Q: What does r²SCAN+rVV10 on rev-vdW-DF2 geometries give for an ordered monolayer of the phosphonic acid C11H26NO3P (R-PO(OH)2 → RPO3H* + ½ H2, R = 11-aminoundecyl) on bare Pt(111) (3.75 molecules per nm², 1 per cell) (remark: not checked against measurements)?
A: The reaction energy per molecule (from the uncoated surface and the gas, negative if favourable) is -2.03 eV and the work function of the uncoated surface is 5.84 eV.

Q: What does r²SCAN+rVV10 on rev-vdW-DF2 geometries give for an ordered monolayer of the sulfonic acid C18H38O3S (R-SO3H → RSO3* + H*, R = octadecyl, H* on a surface anion) on bare (10-10)-oriented GaN surface (2.43 molecules/nm², 2 per cell) (remark: not checked against measurements)?
A: The reaction energy per molecule (from the uncoated surface and the gas, negative if favourable) is -5.46 eV.

Task: estimate the optB88-vdW on rev-vdW-DF2 geometries result for an ordered monolayer of the thiol C18H38S (R-SH → RS* + ½ H2, R = octadecyl) on bare tetragonal W2N(001), of the β-Mo2N type (5.46 molecules/nm², 1 per cell) (remark: not checked against measurements; the uncoated surface has a lower, rebuilt form).
Answer: reaction energy per molecule (from the uncoated surface and the gas, negative if favourable) -4.28 eV

Q: What does BEEF-vdW on rev-vdW-DF2 geometries give for an ordered monolayer of the alcohol C4H10O (R-OH → RO* + H*, R = butyl, H* on a surface anion) on uncoated rutile-phase SnO2(110) (3.11 molecules/nm², 2 per cell) (remark: not checked against measurements; sensitive to the slab's thickness)?
A: The reaction energy per molecule (from the uncoated surface and the gas, negative if favourable) is -1.55 eV.

Q: What does BEEF-vdW on rev-vdW-DF2 geometries give for an ordered monolayer of the carboxylic acid C13H23F3O2 (R-COOH → RCOO* + ½ H2, R = 12,12,12-trifluorododecyl) on clean Cu(100) (3.16 molecules/nm², 1 per cell) (remark: not checked against measurements)?
A: The reaction energy per molecule (from the uncoated surface and the gas, negative if favourable) is -1.49 eV and the work function of the uncoated surface is 4.73 eV.

Q: What does optB88-vdW on rev-vdW-DF2 geometries give for an ordered monolayer of the thiol C6H6S (R-SH → RS* + ½ H2, R = phenyl) on bare ZrN(100) (4.77 molecules per nm², 2 per cell) (remark: not checked against measurements)?
A: The reaction energy per molecule (from the uncoated surface and the gas, negative if favourable) is -2.27 eV.

Q: What does rev-vdW-DF2 give for an ordered monolayer of the amine C10H6F17N (R-NH2 → RNH2*, R = 1H,1H,2H,2H-perfluorodecyl) on bare (10-10)-oriented AlN surface (3.24 molecules/nm², 1 per cell) (remark: not checked against measurements; protons moved, so the layer isn't quite the equation's product)?
A: The reaction energy per molecule (from the uncoated surface and the gas, negative if favourable) is -3.25 eV and the reaction energy per area (from the uncoated surface and the gas, negative if favourable) is -10.5 eV/nm².

Q: What does rev-vdW-DF2 give for an ordered monolayer of C6H6O (R-OH → RO* + ½ H2, R = phenyl) on clean Rh(111) (4.6 molecules/nm², 2 per cell) (remark: not checked against measurements)?
A: The reaction energy per molecule (from the uncoated surface and the gas, negative if favourable) is -0.56 eV, the reaction energy per area (from the uncoated surface and the gas, negative if favourable) is -2.6 eV/nm² and the work function of the uncoated surface is 5.46 eV.

Task: estimate the BEEF-vdW on rev-vdW-DF2 geometries result for an ordered monolayer of C6H6O (R-OH → RO* + ½ H2, R = phenyl) on clean Ir(111) (3.93 molecules/nm², 2 per cell) (remark: not checked against measurements; a thicker slab probably binds a little more strongly; a ring has leant over, and binds through its carbons).
Answer: reaction energy per molecule (from the uncoated surface and the gas, negative if favourable) -0.15 eV

Q: What does BEEF-vdW on rev-vdW-DF2 geometries give for an ordered monolayer of the sulfonic acid C12H26O3S (R-SO3H → RSO3* + H*, R = dodecyl, H* on a surface anion) on bare RuO2(110) (2.55 molecules per nm², 1 per cell) (remark: not checked against measurements; r2SCAN+rVV10's magnetism here may be an artefact; without spin, though the layer may be magnetic)?
A: The reaction energy per molecule (from the uncoated surface and the gas, negative if favourable) is -3.29 eV.

Q: What does BEEF-vdW on rev-vdW-DF2 geometries give for an ordered monolayer of the phosphonic acid C11H25O3P (R-PO(OH)2 → RPO3H* + ½ H2, R = undecyl) on bare Au(111) (3.92 molecules per nm², 2 per cell) (remark: not checked against measurements; without the herringbone reconstruction)?
A: The reaction energy per molecule (from the uncoated surface and the gas, negative if favourable) is -0.67 eV and the work function of the uncoated surface is 5.39 eV.

Task: estimate the rev-vdW-DF2 result for an ordered monolayer of the carboxylic acid C12H24O2 (R-COOH → RCOO* + ½ H2, R = undecyl) on clean Ni(111) (3.85 molecules/nm², 1 per cell) (remark: not checked against measurements).
Answer: reaction energy per molecule (from the uncoated surface and the gas, negative if favourable) -1.71 eV, reaction energy per area (from the uncoated surface and the gas, negative if favourable) -6.6 eV/nm² and work function of the uncoated surface 5.37 eV

Q: What does BEEF-vdW on rev-vdW-DF2 geometries give for an ordered monolayer of the alcohol C8H18O (R-OH → RO* + ½ H2, R = octyl) on clean Ag(111) (5.56 molecules/nm², 2 per cell) (remark: not checked against measurements)?
A: The reaction energy per molecule (from the uncoated surface and the gas, negative if favourable) is 0.22 eV and the work function of the uncoated surface is 4.65 eV.

Task: estimate the rev-vdW-DF2 result for an ordered monolayer of the phosphonic acid C4H11O3P (R-PO(OH)2 → RPO3H* + H*, R = butyl, H* on a surface anion) on bare tetragonal SrTiO3(001), TiO2-ended (2.2 molecules per nm², 2 per cell) (remark: not checked against measurements).
Answer: reaction energy per molecule (from the uncoated surface and the gas, negative if favourable) -3.36 eV and reaction energy per area (from the uncoated surface and the gas, negative if favourable) -7.4 eV/nm²

Task: estimate the optB88-vdW on rev-vdW-DF2 geometries result for an ordered monolayer of the carboxylic acid C11H5F17O2 (R-COOH → RCOO* + ½ H2, R = 1H,1H,2H,2H-perfluorodecyl) on bare CoSi2(111), ending in a Si-Co-Si trilayer (2.73 molecules/nm², 1 per cell) (remark: not checked against measurements).
Answer: reaction energy per molecule (from the uncoated surface and the gas, negative if favourable) -1.93 eV

Q: What does optB88-vdW on rev-vdW-DF2 geometries give for an ordered monolayer of the thiol C6H6S (R-SH → RS* + H*, R = phenyl, H* on a surface anion) on bare wurtzite ZnO(10-10) (3.98 molecules per nm², 2 per cell) (remark: not checked against measurements)?
A: The reaction energy per molecule (from the uncoated surface and the gas, negative if favourable) is -2.33 eV.